rhombohedral KNa2SbCl6 [R3, rhombohedral], neutral K interstitial, 30-atom host supercell
functional: MS0
total magnetic moment per cell: 0.994 μB
maximum site-projected spin moment: 0.356 μB

tetragonal Mg2CuGaS4 [I-42m, tetragonal], P dopant on a S site, substitution level 1/16
functional: DFT (LDA)
total magnetic moment per cell: 0.973 μB
maximum site-projected spin moment: 0.393 μB

rhombohedral GdLaO2 [R-3m, rhombohedral]
functional: DFT-PBEsol
electronic DOS in a window of about ±0.4 eV centered on the Fermi energy: 0.515 states/eV per atom
DOS spin polarization near EF: -25.92 %
maximum site-projected spin moment: 6.691 μB

WC-type RuB
functional: DFT-r2SCAN
a-axis lattice constant: 2.857 Å
length of lattice vector c: 2.844 Å
calculated density: 9.239 g/cm^3
average nearest-neighbour interatomic distance: 2.178 Å
Ru–neighbour distance averaged over the 6 closest atoms: 2.178 Å
experiment: a = 2.852, c = 2.855 Å (WC type)

monoclinic HfSbSe4 [C2/m, monoclinic], atomically thin sheet, 2L
functional: rVV10
electronic DOS in a window of about ±0.2 eV centered on the Fermi energy: 0.435 states/eV per atom

monoclinic NaLiZnSe2(110) [C2/m, monoclinic], film 15.2 angstroms in thickness
functional: DFT-PBEsol
electron affinity (EA): 3.3 eV

tetragonal SrCo2PAs [I4mm, tetragonal]
functional: BEEF-vdW
electronic DOS in a window of about ±0.4 eV centered on the Fermi energy: 0.701 states/eV per atom
DOS spin polarization near EF: 19.43 %
maximum site-projected spin moment: 0.343 μB

monoclinic Hf18Zr6N11F [Cm, monoclinic]
functional: r2SCAN+D3(BJ)-ATM
electronic DOS in a window of about ±0.4 eV centered on the Fermi energy: 0.579 states/eV per atom

tetragonal LiPdH [P4/mmm, tetragonal]
functional: PET-MAD-S 1.6 (machine-learned potential)
mean atomic volume: 10 Å3/atom

rhombohedral Ba3La4O9 [R3, rhombohedral]
functional: DFT-r2SCAN
remark: doubtful
directional harmonic mean hole mass ⟨1/mh*⟩⁻¹: 2.258 mₑ

hexagonal Nb4InC2O [P-6m2, hexagonal], neutral Nb vacancy (6-fold site), 32-atom supercell, elemental reference states
functional: PET-OMat-S (machine-learned potential)
ΔEf: 1.1 eV

LaNiO2 [P4/mmm]
functional: DFT-r2SCAN
electronic DOS in a window of about ±0.4 eV centered on the Fermi energy: 0.138 states/eV per atom
DOS spin polarization near EF: 44.66 %
maximum site-projected spin moment: 0.894 μB

tetragonal ZrNb4Mn5(110) [P4/mmm, tetragonal], film 4.3 angstroms in thickness
functional: DFT-HSE06
remark: doubtful
electronic DOS in a window of about ±0.2 eV centered on the Fermi energy: 0.553 states/eV per atom

BaPdIn [C2/m], (010) surface, 4.7 Å film
functional: DFT-HSE06
calculated band gap: 0.0 eV

TiTaMo2 [Cmcm], (001) surface, 9.0 Å film
functional: HSE03
electronic DOS in a window of about ±0.2 eV centered on the Fermi energy: 0.822 states/eV per atom

cubic MnAl [Pm-3m, cubic], Re dopant on an Al site, substitution level 1/16
functional: DFT-PBEsol
substitution energy E_sub: 0.2 eV